DFT results

Within DFT-PBEsol, SrMgPdZn (#160) is found to have a density of states within about 0.2 eV of the Fermi level of 0.523 states/eV per atom, a mean Fermi velocity of 6.208 10⁵ m/s, a shear modulus (Hill average) of 18.95 GPa, a Young's modulus (Hill average) of 49.60 GPa, an elastic constant C11 of 91.09 GPa and an elastic constant C12 of 49.90 GPa. Cs3F2Br (P-3m1) (on the lattice of Cs3F2Cl) was studied in HISS, where its theoretical smallest direct gap equals 6.104 eV. Within HISS, Mn4S3Se (#8) (same cell size and shape as Cd4S3Se) is found to have a largest spin moment on one atom of 4.666 μB. Within PET-OMAD-S+D3(BJ) (machine-learned potential), Hf2SnSSe5 (#156) (uniaxial strain ∥ [11-20]: +2.4%, transverse dimensions constant) is found to have an energy relative to the unstrained cell of 4.577 meV/atom and a uniaxial stress, positive in tension of 2.633 GPa.